Computed values

α-cristobalite SiO$_{2}$(101) surface with 2.4 trimethylsiloxy groups/nm² and 2.4 OH/nm², etch step (*O)Si(CH3)3 + H2O(g) → *OH + Si(CH3)3(OH)(g) (H2O breaking the last Si-O back bond), surface unit cell of 1.63 nm²; ωB97M-V//r2SCAN+rVV10 (remark: not checked against measurements); adsorption energy before reaction (negative if bound): -0.74 eV; ΔE$_{rxn}$ (separated reactants → separated products): 0.23 eV; reaction energy with products still adsorbed, relative to the separated reactants: -0.62 eV; product desorption energy: 0.85 eV
Si(100)-(2×1), with one Cl on each dimer atom, etch step Cl2(g) → Cl (held as an anion, near the surface but with no covalent bond to it) + Cl (on a further Si and a further Si), with the surface's Si-Si parted (the first reaction of Cl2 near the Ge-Si back bond of (*Si)2(*SiCl)GeCl; Ge in place of the reacting Si atom), 1.18 nm² cell; RPBE//r2SCAN+rVV10 (remark: not checked against measurements); adsorption energy before reaction (negative if bound): 0.11 eV; reaction energy from the separated reactants to the product: 1.19 eV